DFT results

When O-deficient site (V_O) with added F close to the a-La2O3/a-SiO2 interface (in the amorphous La2O3, 0.5 Å away from interface 1) is calculated with r2SCAN (remark: one site in one model; shallow levels aren't counted; includes a wider rearrangement of the stack), the stable charge with the Fermi level at the VBM of amorphous La2O3 is 1 e and the stable charge with the Fermi level at the CBM of amorphous La2O3 is -1 e.
When O-vacancy defect near the interface of an amorphous La2O3 film on amorphous HfO2 (site in the amorphous La2O3 film, 0.4 Å off interface 2, bonds to 1 hafnium and 3 lanthanum) is calculated with r2SCAN (remark: one site in one model; shallow levels aren't counted; the defect moves or rebonds away from this site; a lower structure may be missing), the stable charge with the Fermi level at the VBM of amorphous La2O3 is 2 e and the stable charge with the Fermi level at the CBM of amorphous La2O3 is 0.00 e.